Calculated properties

formula; space group; system; theory; remark; result
C3H6N8; P-1; -1% biaxial strain in the (001) plane; r²SCAN+D4; doubtful; hole effective mass (harmonic mean over directions) 2.629 m_0
SnSeO; No. 144; +0.5% biaxial strain in the (0001) plane; PBEsol; -; "hole effective mass (harmonic mean over directions) 1.353 m_0; energy relative to the unstrained structure 0.044 meV/atom; mean biaxial stress (tension positive) 0.167 GPa"
NaLa2O3H; Immm; -; PBEsol; -; hole effective mass (harmonic mean over directions) 2.670 m_0
CI3F; Pnma; -; rVV10; doubtful; hole effective mass (harmonic mean over directions) 1.055 m_0
HCl; No. 62; at 1.5 GPa; r²SCAN+D3(BJ); -; hole effective mass (harmonic mean over directions) 1.265 m_0
Zn4HgS2Te3; Cm; -; WC; -; hole effective mass (harmonic mean over directions) 0.408 m_0
SrMoTeO6; No. 149; -; LDA+U; -; hole effective mass (harmonic mean over directions) 1.547 m_0
LiO2I; No. 15; -; PBEsol; doubtful: the gap is so narrow that the bands may be inverted; hole effective mass (harmonic mean over directions) 0.566 m_0